Simulation summary

DFT-PBEsol run on SrMgTl2Cl6 (R-3, No. 148) finished: static relative permittivity = 12
SevenNet-l3i5 (machine-learned potential) run on Ta4Mo (R-3m, No. 166), uniaxially strained by +2.25% along [11-20] finished: cell volume per atom = 18 Å³/atom
PET-OMat-S (machine-learned potential) run on CsRbLiInH6 (P3m1, No. 156) finished: lowest q = 0 optical phonon frequency ν_opt (minus sign if imaginary) = 38.98 cm-1
DFT-HSE06 run on MnCo2Sn (P4/mmm, No. 123) finished: net spin moment = 1.8 μ_B/atom; vs measured: MnCo2Sn (L21): saturation moment per atom = 1.27 μB (spontaneous magnetisation at 4.2 or 5 K)
EAM (force field) run on Ta3Ni (Pm-3n, No. 223) finished: Hill shear modulus = 39.03 GPa, Young's modulus E in the Hill approximation = 107.0 GPa, second-order elastic constant C11 = 274.8 GPa, second-order elastic constant C12 = 70.50 GPa, second-order elastic constant C44 = 17.77 GPa, maximum phonon frequency at Γ (simulation cell) = 241.7 cm-1
DFT-PBEsol run on Sc3As2 (R-3m, No. 166) (remark: without LO-TO splitting) finished: maximum zone-center phonon frequency (no LO-TO splitting) = 263 cm-1
DFT-PBEsol run on MgYCu2 (P6_3/mmc, No. 194) finished: bulk modulus B0 = 78 GPa
vdW-DF2 run on Cs2RbTlF4 (P2/m) finished: electron effective mass m* = 0.63 m_0
PET-OMAD-S (machine-learned potential) run on Ta3MoAsP3 (Amm2, No. 38) finished: lowest q = 0 optical phonon frequency ν_opt (minus sign if imaginary) = 88.88 cm-1
PET-OMat-S (machine-learned potential) run on Ba2Ni3Ga (Pmm2, No. 25) (remark: without LO-TO splitting) finished: maximum zone-center phonon frequency (no LO-TO splitting) = 221 cm-1
DFT-r2SCAN run on KNaAu2Te2 (P-3m1, No. 164) finished: mass density = 6.835 g cm⁻³, avg. NN distance rNN = 2.970 Å, a-axis lattice constant = 4.683 Å, unit cell dimension c = 9.096 Å, average distance from the Au site to its 3 nearest neighbors = 2.707 Å
rVV10 run on TiW3S6Te2 (P3m1, No. 156) (remark: without LO-TO splitting) finished: maximum zone-center phonon frequency (no LO-TO splitting) = 394 cm-1